Simulation summary

| Crystal | Symmetry | System | Functional | Result |
|---|---|---|---|---|
| ScPtAg₂ | I4/mmm | - | DFT-r2SCAN | ε″ (interband, 3 eV) 17; ε″ (interband, 5 eV) 5.9 |
| Ca₂Pd₄Sn₃Sb | P4̄m2 | recoil-free γ-ray resonance absorption by antimony-121 | DFT-r2SCAN | δ_IS (Sb, rel. to InSb) 0.10 mm/s; Sb quadrupole coupling constant 6.80 mm/s; electric field gradient V_zz at Sb -15.5 ×10²¹ V/m²; asymmetry parameter η of the Sb EFG tensor 0.00 |
| PaSbS₄ | C2/m | recoil-free γ-ray resonance absorption by antimony-121 | r2SCAN+rVV10 | δ_IS (Sb, rel. to InSb) -8.30 mm/s; Sb quadrupole coupling constant -2.20 mm/s; electric field gradient V_zz at Sb 5.02 ×10²¹ V/m²; asymmetry parameter η of the Sb EFG tensor 0.38 |
| Y₂Pt₂Sn | Cmmm | - | DFT-r2SCAN | NN Pt–Sn separation 2.73 angstrom; NN Y–Pt separation 2.91 angstrom |